Calculated properties

Formula & Space group & Case & Theory & Electron affinity [eV] \\
\hline
ordered Hg$_{0.2}$Zn$_{0.8}$S$_{0.6}$Te$_{0.4}$(11-20) slab & No. 160 & 6.1 Å film & r2SCAN & 3.83 \\